First-principles data

| Formula | Symmetry | System | Functional | Remark | Result |
|---|---|---|---|---|---|
| rhombohedral ordered Mg0.5Zn0.5PtO3 | R3 | - | r²SCAN | - | theoretical smallest direct gap 1.442 eV |
| tetragonal RhZn2Ga | P4/mmm | - | HSE | - | theoretical electronic band gap 0.0 eV |
| monoclinic Pb5SnTe6 | C2/m | +2.25% biaxial (100) strain at constant perpendicular cell length | PET-MAD-S 1.6 (machine-learned potential) | - | frequency of the lowest Γ-point optical mode (negative values denote imaginary frequencies) -40.87 1/cm |
| tetragonal Sr2Fe2OSe2F2 | I4/mmm | under 12 GPa | PET-OMat-S (machine-learned potential) | without LO-TO splitting | maximum zone-center phonon frequency (no LO-TO splitting) 544 1/cm |
| triclinic Zn6S2TeSe3 | P1 | [001] axis strained uniaxially by -1.5% | r²SCAN | - | frequency of the lowest Γ-point optical mode (negative values denote imaginary frequencies) 56.54 1/cm; mean electronic dielectric constant ε∞ 6.372; isotropically averaged refractive index n(λ → ∞) 2.524 |
| rhombohedral Ag2Zn3 | R-3m | - | DFT-LDA | - | D(E) averaged from about 0.2 eV below to about 0.2 eV above EF 0.225 states/eV per atom |
| scheelite LuVO4 | - | (110) in-plane biaxial strain of -0.5% | r²SCAN | - | frequency of the lowest Γ-point optical mode (negative values denote imaginary frequencies) 114.1 1/cm; mean electronic dielectric constant ε∞ 4.864; isotropically averaged refractive index n(λ → ∞) 2.206 |
| orthorhombic Au2AgCu | Immm | - | SevenNet-0 (machine-learned potential) | - | frequency of the lowest Γ-point optical mode (negative values denote imaginary frequencies) 59.78 1/cm |
| tetragonal SrGeP2 | I-42d | - | evGW0@r2SCAN | - | theoretical electronic band gap 1.5 eV |
| tetragonal ordered Zr0.5Ti0.5ZnCuIn | P-4m2 | - | r²SCAN | - | D(E) averaged from about 0.2 eV below to about 0.2 eV above EF 0.460 states/eV per atom |
| tetragonal MgNbPd6 | P4/mmm | - | GGA-PBEsol | without LO-TO splitting | maximum zone-center phonon frequency (no LO-TO splitting) 261 1/cm |
| Ga4NP2Sb | P-4m2 | - | HSE | - | mean atomic volume 20 Å³ per atom |
| orthorhombic Ta5Ge | Cmmm | - | r²SCAN | - | crystallographic density Dx 15.48 g/cm³; average nearest-neighbor distance 2.800 Å; a-axis lattice constant 4.492 Å; b-axis lattice constant 13.46 Å; c-axis length 3.467 Å; average Ge-site bond length (14 nearest neighbors) 3.005 Å |
| hexagonal Hf2Nb2Al3 | P6/mmm | - | GGA-PBEsol | - | ρ(300 K) 61 μΩ-cm |
| tetragonal ordered CdS0.6Te0.4 | I-4m2 | - | GGA-PBEsol | - | elastic stiffness coefficient c13 45.63 GPa; elastic stiffness coefficient c33 59.58 GPa; elastic stiffness coefficient c44 21.34 GPa; polycrystalline Poisson's ratio ν (Hill average) 0.364; aggregate compressional wave velocity VP 3.677 km s⁻¹; shear sound speed (polycrystalline) 1.701 km s⁻¹ |
| tetragonal B4CO4 | I-4 | under 2.5 GPa | LC-ωPBE | - | theoretical smallest direct gap 12.98 eV |